Formula & Space group & System & Theory & Remark & Result \\
\hline
Al & No. 225 & (111)[11$\bar{2}$] shear with a fixed superimposed hydrostatic pressure of 8 GPa, other stresses relaxed to their hydrostatic values, stress and strain in excess of the hydrostatic preload & r²SCAN & not checked against measurements; in r2SCAN an instability sets in before the peak & τ$_{ideal}$ (true shear stress, first peak) 5.22 GPa; engineering shear strain at peak shear stress 17.5 % \\
MgO & No. 225 & N$_{\mathrm{O}}$–H$_{\mathrm{i}}$ complex, charge 0, C3v symmetry, atom: the defect's N, with 1 H and 6 Mg as neighbours & r²SCAN & - & on-site force constant along the stiffest axis (all other atoms fixed) 52.6 eV/Å²; middle eigenvalue of the on-site force-constant matrix with all other atoms held fixed 13.3 eV/Å²; smallest eigenvalue of the on-site force-constant matrix with all other atoms held fixed 13.3 eV/Å² \\
NiSi & No. 62 & W diffusion by exchange with a vacancy, at a Ni lattice site with a paired Ni vacancy, cell axes ordered b < a < c, rich limits bounded by the pure elements or by spontaneously forming vacancies, no competing compounds included & RPBE on r2SCAN geometries & the same calculation in r2SCAN missed its lab check; diffusion in real samples may be far faster & activation energy of diffusion with equilibrium vacancies, Ni-rich 3.91 eV; activation energy of diffusion with equilibrium vacancies, Si-rich 2.98 eV \\
ZrO2 & P42/nmc & Ir on Zr's site & HSE06 & spin-orbit coupling matters here, and is left out; less sure for a partly filled d or f shell; the host's gap may be too narrow & (0/1-) CTL above the VBM 3.35 eV; (0/1-) CTL below the CBM 2.39 eV; (1-/3-) CTL above the VBM 3.70 eV; (1-/3-) CTL below the CBM 2.04 eV \\
gaseous MoCl(NMe2) & - & name: chloro(dimethylamido)molybdenum & B2GP-PLYP-D3(BJ)//ωB97X-D3(BJ) & not checked against measurements; a ground state's spin is unsure & adiabatic electron affinity (EA_a) 0.99 eV; VDE of the anion 1.39 eV \\
MoOBr$_2$(ads) → MoBr$_2$(ads) + O(ads) on the Mo(321) surface & - & - & harmonic transition-state theory on rev-vdW-DF2 & this method missed its lab check on barriers; a pose with a barely broken bond is lower; further bonds break past the saddle & log10 of the rate constant of the forward reaction in s⁻¹ at 200 °C 10.6; log10 of the rate constant of the forward reaction in s⁻¹ at 300 °C 11.1; log10 of the rate constant of the forward reaction in s⁻¹ at 400 °C 11.4 \\
amorphous multicomponent oxide with In, Ga and Zn cations in a mole ratio of 2:1:1 & - & In atom (bonded to 5 O; 2.75 Å from the defect) at interstitial H (charge +1; as a hydroxyl; nearest metals Zn at 2.4 Å, Ga at 2.5 Å, In at 2.6 Å, In at 2.7 Å and In at 2.7 Å) & r²SCAN & not checked against measurements; a learned potential made the glass; without the cell's charged background, about 0.2 eV higher per unit of positive charge; with the core hole its sign may differ & initial-state In 1s binding energy relative to the average for indium in the defect-free film 0.23 eV; ΔE$_B$(In 1s, initial state) with respect to the same site in the defect-free cell 0.16 eV \\
clean Si(001)-2x1, rebonded SB-stepped & - & reaction Ge2H6(g) → Ge2H5* + H* (dissociative adsorption) at two neighbouring rebonded atoms at a step's foot (bare Si and bare Si), 4.73 nm² supercell & HSE06-D3(BJ)//r2SCAN+rVV10 & r2SCAN+rVV10 missed its lab check on barriers; other bonds change too; the steps were kept buckled, though a level form with spins is lower in some methods & surface reaction barrier from the adsorbed reactant, E$_{act}$ 0.26 eV \\
VCp2 adsorbed on hydroxylated α-Al2O3(0001), with 15.3 bridging OH per nm² & - & coverage 0.73 per nm², intact & r2SCAN+rVV10 & - & surface deformation energy 0.02 eV; deformation energy of the adsorbate 0.01 eV; interaction term of the adsorption energy, with adsorbate and surface in their deformed geometries -0.81 eV; nonlocal dispersion contribution to the adsorption energy -0.44 eV \\
zinc-blende SiGe & No. 216 & Sb$_{\mathrm{Si}}$–H$_{\mathrm{i}}$ complex, ordered alloy, total magnetic moment 0 μB for q = +2 and 1 μB for q = +1, metastable configuration for q = +1 & HISS & one charge is never the lowest (negative U); the pair isn't bound at some charges; such values missed their lab check & Franck–Condon shift d$_{FC}$ in charge state +2, from the geometry of charge state +1 0.10 eV; electron–phonon coupling strength (Huang–Rhys factor) in charge state +2, from the geometry of charge state +1 4.4; effective phonon energy ħΩ in charge state +2, along the +2/+1 configuration coordinate 23 meV; Franck–Condon shift d$_{FC}$ in charge state +1, from the geometry of charge state +2 0.09 eV; electron–phonon coupling strength (Huang–Rhys factor) in charge state +1, from the geometry of charge state +2 4.2; effective phonon energy ħΩ in charge state +1, along the +2/+1 configuration coordinate 20 meV \\
gaseous As(SiMe3)Cl2 & - & name: dichloro(trimethylsilyl)arsine & binary-encounter-Bethe (BEB) theory on Hartree-Fock orbitals with an ωB97M-V threshold & not checked against measurements & ⟨σ$_{ion}$ v⟩ for Maxwellian electrons at kT_e = 2 eV 5.6e-16 m³/s; ⟨σ$_{ion}$ v⟩ for Maxwellian electrons at kT_e = 3 eV 4.4e-15 m³/s; ⟨σ$_{ion}$ v⟩ for Maxwellian electrons at kT_e = 5 eV 2.9e-14 m³/s; ⟨σ$_{ion}$ v⟩ for Maxwellian electrons at kT_e = 10 eV 1.5e-13 m³/s \\
Ta$_{48}$Al$_{12}$C$_{40}$ as a non-crystalline solid & - & static configuration from a melt quench & PBEsol + Kubo-Greenwood & the same calculation in r2SCAN missed its lab check on glasses; some light atoms bonded to each other; one sample is partly crystalline; a learned potential made the glass & residual electrical resistivity ρ$_{res}$ 202 μΩ-cm \\
HfCl4 adsorbed on bare zinc-blende ZnS(110) & - & associative (non-dissociative) adsorption at 0.82 nm⁻² & r2SCAN+rVV10 & - & shortest Hf(adsorbate)-Zn(surface) bond length 3.06 Å; shortest Hf(adsorbate)-S(surface) bond length 2.83 Å; shortest Cl(adsorbate)-Zn(surface) bond length 2.38 Å; largest change in Hf–Cl bond distance upon adsorption 0.193 Å \\
wurtzite GaN alloyed with La at 4.17% of the cation sites & - & zero pressure, one Ga$_{46}$La$_2$N$_{48}$ SQS & LDA & the same calculation in r2SCAN+rVV10 missed its lab check & ε$_∞$,⊥ 5.92; electronic contribution-only relative permittivity ε$_∞$,33, 3 ∥ c 6.07 \\
baddeleyite-type HfO$_2$ & - & Co$_{\mathrm{Hf}}$, μ$_{tot}$(q = +1) = 2 μB, μ$_{tot}$(q = 0) = 3 μB, q = 0 in a metastable atomic configuration & HISS & the same atoms are lower as another defect; the spin is unsure; a lower electronic state was found; the host also self-traps holes; such values missed their lab check & E$_{opt}$ (vertical), hole photoionization to the valence band from charge +1 2.23 eV \\
the reaction Ru(tmm)(CO)* → Ru(tmm)* + CO* on Al-terminated RuAl(100) & - & tmm: trimethylenemethane & harmonic transition-state theory on rev-vdW-DF2 & this method missed its lab check on barriers & log10 of the rate constant of the forward reaction in s⁻¹ at 200 °C -3.1; log10 of the rate constant of the forward reaction in s⁻¹ at 300 °C -0.4; log10 of the rate constant of the forward reaction in s⁻¹ at 400 °C 1.6; 300 °C reverse rate constant per site at unit coverages, log10(k/s⁻¹) 10.6 \\
amorphous InZnO_x (In/Zn = 1/3) & - & Zn atom (bonded to 4 O; 2.35 Å from the defect) at interstitial H (charge -1; as a hydroxyl; nearest metals Zn at 2.2 Å, Zn at 2.4 Å, Zn at 2.4 Å, Zn at 2.4 Å and Zn at 2.4 Å) & r²SCAN & not checked against measurements; a learned potential made the glass; it may ionize in a larger cell; metals trap two of the electrons, and in HSE06 such forms are almost never as stable as charge +1; without the cell's charged background, about 0.2 eV higher per unit of positive charge; with the core hole its sign may differ & initial-state Zn 1s binding energy relative to the average for zinc in the defect-free film 0.52 eV; ΔE$_B$(Zn 1s, initial state) with respect to the same site in the defect-free cell 0.19 eV \\
hydroxylated wurtzite ZnO(0001) (5.6 bridging OH/nm²) & - & surface O atom (bonded to Zn, and to Hf of the adsorbate; accepting an H bond from O; 0.5 Å above the adsorbate-free surface's top heavy atom) beside the adsorbed product of the step O-H* + Hf(NMe2)4 → O-Hf(NMe2)3* + HNMe2, surface coverage 0.92 nm⁻² & HSE06 ΔSCF on r2SCAN+rVV10 geometries & its lab check passed, but had no case like this; the slab has an unscreened polarization field; the slab's own field lowers the top's lines by roughly 0.2 eV against the substrate's; the product may have lower forms & oxygen 1s ionisation energy referred to the adsorbate-free surface's vacuum level after calibration against a single measured line 532.36 eV; O 1s core-level shift with respect to the substrate line -0.76 eV \\
glassy InGaZnO$_4$ & - & O atom (neighbours Ga at 1.83 Å (which has 4 O), Zn at 1.98 Å (5 O), In at 2.04 Å (5 O)), sample 3, generated by quenching, no defect introduced & r2SCAN ΔSCF & not checked against measurements; a learned potential made the glass & O 1s XPS binding energy shift vs. the mean over O atoms in the defect-free film -0.02 eV \\
gas-phase reaction SnMe3(O2CH) → SnHMe3 + CO2 & - & - & CCSD(T)//PBE0-D3(BJ) & not checked against measurements & reaction enthalpy ΔH$_r$ at T = 298 K 50.5 kJ mol⁻¹ \\
β-Si$_3$N$_4$ & - & Mn$_{\mathrm{Si}}$, charge -1, spin 2, about Cs symmetry, nucleus: Si with 4 N at 1.67 to 1.75 Å, 3.08 Å from the atom with the most spin, mean of 4 alike & HSE06 & the isotropic part lacks core polarization & ²⁹Si principal hyperfine coupling constant (smallest in magnitude) -3.50 MHz; ²⁹Si A-tensor principal component of second-largest magnitude -4.05 MHz; ²⁹Si principal hyperfine coupling constant of largest magnitude -5.47 MHz \\
an isolated pair of neutral Mg and Bi atoms & - & lowest electronic state found, relative to the separate atoms & scalar-relativistic PBE0 & not checked against measurements; lacks spin-orbit coupling, which matters here & pair interaction energy at an interatomic distance of 1 Å 131.8 eV; pair interaction energy at an interatomic distance of 1.1 Å 85.95 eV; pair interaction energy at an interatomic distance of 1.2 Å 57.40 eV; pair interaction energy at an interatomic distance of 1.3 Å 39.22 eV; pair interaction energy at an interatomic distance of 1.4 Å 27.30 eV; pair interaction energy at an interatomic distance of 1.5 Å 19.09 eV \\
perovskite cell of 8 SrTiO$_3$ units with 3 of its strontium atoms replaced by calcium & - & one quasi-random cell, stress-free, space group Pm & LDA & not checked against measurements & computed band-gap energy 2.21 eV \\
reactant complex of the gas-phase reaction MoO2Br2 + SiF(OH)(OSiH3)2 → MoO2(OSiF(OSiH3)2)Br + HBr & - & singlet; second reactant: a molecular model of a silanol beside a fluoride; surface modeled: silica & ωB97M-V//ωB97X-D3(BJ) & not checked against measurements & enthalpy change from the free reactants at 298 K -42.9 kJ mol⁻¹ \\